Compound  Symmetry  System  Functional  Remark  Result
clean NiSi(010) surface (indexed in Pnma with b as the shortest axis)  -  surface Ni atom (bonded to 5 Si, and to Cr of the adsorbate; 0.1 Å above the adsorbate-free surface's top heavy atom) beside reacted Cr(CO)6 (split into C5CrO5 (on Ni and Si) and CO (on Ni)), coverage 0.89 per nm²  r²SCAN on r²SCAN+rVV10 geometries  the thin slab distorts; the surface is metastable, as it has a lower form; other products may be lower  ground-state QTAIM charge of Ni -0.25 e; q_Bader(Ni) with the core hole (hole charge included) 0.08 e
zinc-blende SiGe  F-43m  interstitial vanadium (V, which isn't a vacancy), an ordered alloy, net spin 3 μB at charge +2 and 4 μB at charge +1  HISS  this method missed its lab check  double donor level (+2/+1) above E_v 0.57 eV; double donor level (+2/+1) below E_c 0.78 eV
polar Pca2₁ ZrO₂ containing Lu on 6.25% of cation sites together with compensating O-site vacancies on 1.56% of O sites  -  (111) film at -2% biaxial strain, one quasi-random Zr30Lu2O63 cell  r²SCAN+rVV10  not checked against measurements  unit-cell parameter a 5.225 Å; unit-cell parameter b 5.036 Å; c 5.083 Å
gas-phase dissociative electron attachment e⁻ + GeMe(vinyl) → Ge(vinyl) + CH3⁻  -  -  CCSD(T)//ωB97X-D3(BJ)  not checked against measurements  0 K thermochemical limit for the reaction 2.73 eV
amorphous InGaZnO₄ generated with a cooling rate of 270 K/ps  -  O atom (bonded to 1 In, 1 Ga and 1 Zn; to 1 In, 1 Ga and 2 Zn without the defect; 2.88 Å from the defect) at interstitial H (charge -1; as H on metal; nearest metals Zn at 1.7 Å, Zn at 1.7 Å, Zn at 2.4 Å, Zn at 2.5 Å and Zn at 3.0 Å)  DFT-r2SCAN  not checked against measurements; a learned potential made the glass; usually not the lowest form at this charge; without the cell's charged background, about 0.2 eV higher per unit of positive charge; with the core hole its sign may differ  O 1s binding energy shift in the initial-state approximation, relative to the O mean in the pristine film -0.52 eV; initial-state contribution to the O 1s binding energy shift, referenced to the same atom with no defect present -0.62 eV
gas-phase reaction AlH2(nPr) → AlH + C3H8  -  -  PBE0-D3(BJ)  not checked against measurements  ΔH‡_298K for a single step 227.3 kJ/mol; single-step entropy of activation, ΔS‡, at 298 K and 1 bar -20 J/(mol K)
clean RuAl(110) surface with an adsorbed Ru_2 cluster  -  lowest form found, unreacted with the surface  r²SCAN+rVV10  this method missed its lab check; the program warned about an electronic state; the slab's magnetism may be an artefact  energy gain per atom on clustering of isolated adatoms (positive if clustering is favorable) 0.18 eV; energy to remove one atom from the cluster as an isolated adatom 0.35 eV; energy per atom above the bulk-metal reference 1.41 eV; energy released per atom on forming the adsorbed cluster from free gas-phase atoms (positive if exothermic) 5.26 eV
In-Ga-Zn oxide (amorphous, 1:3:6 metal atomic ratio)  -  hydroxyl's O at interstitial H (charge +1)  r²SCAN ΔSCF  a learned potential made the glass; without the cell's charged background, about 0.2 eV higher per unit of positive charge; some sites aren't minima in HSE06; some sites include a lasting rearrangement of the glass  O 1s XPS binding-energy shift from the element's mean in the defect-free film (15-site average) 1.35 eV; lowest of 15 site-resolved oxygen 1s binding-energy shifts, with the oxygen mean in the defect-free film taken as zero 0.47 eV; shift in O 1s core-electron binding energy (ΔCEBE) from the O average of the film without defects, maximum of 15 sites 2.03 eV; ΔE_B(O 1s) averaged over the 3 sites with a first coordination shell of 1 Ga and 1 Zn, measured from the mean O value in the film without defects 1.62 eV; ΔE_B(O 1s) averaged over the 3 sites with a first coordination shell of 1 In and 2 Zn, measured from the mean O value in the film without defects 1.01 eV; O 1s XPS binding-energy shift from the element's average in the defect-free film (mean over the 3 sites 3-fold coordinated by Zn) 1.51 eV
InCp adsorbed on α-cristobalite SiO2(101) with 4.9 single silanols per nm²  -  coverage 0.61 per nm², intact  r²SCAN+rVV10  this method missed its lab check  E_slab+ads − E_slab − E_ads,free -0.64 eV
copper (Cu)  -  -  r²SCAN+SOC  not checked against measurements  ρ₀λ figure of merit in the constant-mean-free-path approximation 6.58 ×10⁻¹⁶ Ω m²
AlN(101̄0) (clean surface)  -  Mo atom (in ClMoO2; bonded to 2 O and Cl, and to 2 N of the surface) of reacted MoO2Cl2 (split into ClMoO2 (on Al and N) and Cl (on Al)), coverage 1.08 per nm²  r²SCAN ΔSCF on r²SCAN+rVV10 geometries  its lab check passed, but had no case like this; its calibration, in a metal, may not carry over; other products may be lower; less sure, as electrons probably drifted into a level that the hole pulls down; functionals disagree widely; less sure for a transition metal in a compound  Mo 3d5/2 XPS peak position on a binding-energy scale zeroed at the adsorbate-free surface's vacuum level and calibrated with one measured line 236.26 eV
alpha-trisilicon tetranitride  -  O interstitial (Oᵢ), with the pure elements as reservoirs  DFT-HSE06  a lower state may be missing; not checked against measurements  energy of defect formation with the Fermi level at the gap centre 0.77 eV; thermodynamically stable charge state at E_F = E_VBM + E_g/2 -2 e; formation energy (charge +1, Fermi level at VBM) 0.86 eV; formation energy (charge 0, Fermi level at VBM) 1.76 eV; formation energy (charge -2, Fermi level at VBM) 6.90 eV